Calculated properties

SrLaO (001) surface [C2/m, #12], outermost layer LaO, subsurface Sr, Sr, LaO and LaO | r2SCAN+rVV10 | outward shift δz of outer O atoms with respect to mid-slab: 0.02 Å | outward shift δz of outer La atoms with respect to mid-slab: -0.07 Å
NdRu2P2 (101) surface [I4/mmm, #139], outermost layer P, subsurface Ru | r²SCAN | outward shift δz of outer P atoms with respect to mid-slab: 0.00 Å